DFT results

r2SCAN molecular dynamics run on H-passivated 2×1 Si(100) surface with each dimer atom capped by a single H, one impact of a neutral 25 eV H atom, normal incidence aimed 1.92 Å from one Si and 0.14 Å from another, these lying 1.2 Å and 2.5 Å below the top respectively, slab at 0 K, host's highest atom as depth zero with negative values above it (remark: the pseudopotentials make the closest collision's repulsion too low; one trajectory, not a mean) finished: potential energy change ΔV at 5.6 fs along the trajectory = 3.75 eV, potential energy change ΔV at 6.4 fs along the trajectory = 22.72 eV, potential energy change ΔV at 9.3 fs along the trajectory = -0.45 eV, potential energy change ΔV at 12.2 fs along the trajectory = 1.15 eV, potential energy change ΔV at 15.2 fs along the trajectory = 0.86 eV, potential energy change ΔV at 18.3 fs along the trajectory = 1.98 eV
r2SCAN molecular dynamics run on reconstructed m-HfO2(001) (initially bare) with 0.9 per nm² of O→2 F substitutions, recoil ejection of HfF from the surface, E_kick = 23.85 eV away from the surface along its normal, on HfF as a whole incl. bridging ligands, single run, 6 Hf-O and 1 F-Hf anchoring bonds, Hf 1.42 Å below the topmost atom, 1.06 nm² cell, 0 K finished: potential energy change ΔV at 100.01 fs along the trajectory = 14.22 eV, potential energy change ΔV at 122.41 fs along the trajectory = 14.39 eV, potential energy change ΔV at 149.62 fs along the trajectory = 15.33 eV, potential energy change ΔV at 179.3 fs along the trajectory = 15.16 eV, potential energy change ΔV at 211.15 fs along the trajectory = 15.70 eV, potential energy change ΔV at 259.93 fs along the trajectory = 18.00 eV
r2SCAN molecular dynamics run on bare MgO(100) surface, one impact of a neutral 15 eV Ar atom, normal incidence (polar angle 0°), impact parameter 0.1 Å to the highest atom (O), 0.09 Å to top O and 0.10 Å to Mg 2.1 Å below the top, slab temperature 0 K, depths below the host's topmost atom, negative above (remark: the total energy wasn't well conserved; one trajectory, not a mean) finished: potential energy change ΔV at 76.3 fs along the trajectory = 8.47 eV, potential energy change ΔV at 94.1 fs along the trajectory = 5.37 eV, potential energy change ΔV at 109.1 fs along the trajectory = 5.92 eV, potential energy change ΔV at 124.1 fs along the trajectory = 5.92 eV, potential energy change ΔV at 139.1 fs along the trajectory = 4.81 eV, potential energy change ΔV at 181.1 fs along the trajectory = 6.46 eV
r2SCAN molecular dynamics run on bare TiN(100) surface, one impact of a neutral 25 eV Kr atom, perpendicular incidence, aimed at a spot 0.1 Å from the uppermost Ti, trajectory missing an Ti at 0.2 Å depth by 0.10 Å and an N at 2.2 Å depth by 0.10 Å, substrate temperature 0 K, depths below the highest host atom, negative above it (remark: one trajectory, not a mean) finished: potential energy change ΔV at 1.3 fs along the trajectory = -0.04 eV, potential energy change ΔV at 9.8 fs along the trajectory = -0.07 eV, potential energy change ΔV at 18.4 fs along the trajectory = -0.04 eV, potential energy change ΔV at 27 fs along the trajectory = 0.70 eV, potential energy change ΔV at 36.1 fs along the trajectory = 7.37 eV, potential energy change ΔV at 40.5 fs along the trajectory = 11.93 eV